formula  space group  method  elastic modulus C33 [GPa]  elastic modulus C44 [GPa]  Poisson's ratio (Voigt–Reuss–Hill average)  v_L (polycrystal) [km/s]  isotropic aggregate V_S [km/s]  elastic-constant Debye temperature T_D [K]
GaTi4C2O  P-6m2, hexagonal  r2SCAN  360.1  120.8  0.205  8.305  5.061  732.1
Ni4BPb  P4/mmm, tetragonal  HSE06  229.4  15.83  0.390  4.532  1.927  277.5